First-principles data

crystal; symmetry; system; theory; mean atomic volume [Å³/atom]
ordered Sn₀.₂₅Ge₀.₅Si₀.₂₅O₂; C2, no. 5; -1.5% equibiaxial strain in (100); SevenNet-0 (machine-learned potential); 16.0
Cd4SSeTe2; Pm; +2.4% biaxial strain in the (001) plane; PET-OMAD-S (machine-learned potential); 30.8
Cd₂Cu₂N; P4/mmm, no. 123; at a pressure of 1.5 GPa; AM05; 14.6
ordered AgGa₀.₂₅Al₁.₇₅; R3m, no. 160; -; PBEsol; 18.3
W2MoVS8; Pmm2; -; PBE+D3(BJ); 17.1
ordered Hf₀.₇₅Zr₀.₂₅N; Pm3̄m, no. 221; -; PBEsol; 11.4
ordered Ta₀.₅Nb₀.₅VO₅; Pm, no. 6; +1.2% equibiaxial strain in (100); r2SCAN; 13.2
Zn₂PbMgTe₄; P4̄m2, no. 115; -; PBE; 35.0
Mo₂NbW; Imm2, no. 44; -; RPBE; 16.7
Ga5P2As3; I-4m2; -; LDA; 21.1
CoHfGe₂Si₂; C2, no. 5; at a pressure of 5 GPa; LDA; 14.0
ordered Zr₀.₅Ti₀.₅Si₀.₅Ge₀.₅; Pm, no. 6; -; PET-OMAD-S (machine-learned potential); 16.4
VMo₃Se₄Te₄; Cm, no. 8; uniaxially strained by -0.5% along [100]; rev-vdW-DF2; 22.6
Hg4SSeTe2; Pm; -; PBE; 32.8
SbTaSe₄; P6̄m2, no. 187; -; rev-vdW-DF2; 24.8
ordered Cd₀.₅Zn₀.₅Se; P3m1, no. 156; uniaxially strained by -3% along [11̄00]; PET-OMat-S (machine-learned potential); 26.4